PBEsol gives monoclinic V₄O₉Br (Cm, no. 8) (intermediate defect pair) (remark: doubtful: the reference from which the result counts may be unsound) a pair binding energy (negative = bound) of 0.489 eV.
PBEsol predicts that orthorhombic CdMo₁₁Ir₄ intermetallic (Immm, no. 71) (close dopant pair) (remark: doubtful) has a pair binding energy (negative = bound) of -0.682 eV.